Calculated properties

O4TiV, thin film exposing the (110) face, ~14 Å slab cut parallel to {112} of the tetragonal parent structure, with Se occupying the outermost O sites by r2SCAN (remark: doubtful: the cell isn't fully relaxed) -> calculated band-gap energy 0.09 eV
Ge2NbRu3 (P4/mmm) by vdW-DF-cx -> calculated band-gap energy 0.00 eV
BeHg3S4 (P-43m) by HSE06 -> calculated band-gap energy 1.44 eV
GePtTe(010) surface (Pca21), 12.6 Å thick by HSE06 -> calculated band-gap energy 0.24 eV